Calculated properties

Q: What does r2SCAN with semicore states give for the 84 O atoms in non-crystalline Ga-Zn oxide of metal composition Ga:Zn = 1:2 (defect-free, quenched sample 6) (remark: such values missed their lab check; a learned potential made the glass)?
A: The mean absolute ¹⁷O NQCC (C_Q) over all O nuclei is 3.64 MHz, the average magnitude of C_Q(¹⁷O) for the 42 O atoms bonded to 3 metals is 4.68 MHz and the average magnitude of C_Q(¹⁷O) for the 42 O atoms bonded to 4 metals is 2.60 MHz.

Q: What does r2SCAN with semicore states give for the 108 O atoms in non-crystalline In-Ga oxide of metal composition In:Ga = 1:5 (defect-free, quenched sample 4) (remark: such values missed their lab check; a learned potential made the glass)?
A: The mean absolute ¹⁷O NQCC (C_Q) over all O nuclei is 4.82 MHz, the average magnitude of C_Q(¹⁷O) for the 4 O atoms bonded to 2 metals is 5.96 MHz, the average magnitude of C_Q(¹⁷O) for the 91 O atoms bonded to 3 metals is 5.09 MHz and the average magnitude of C_Q(¹⁷O) for the 13 O atoms bonded to 4 metals is 2.58 MHz.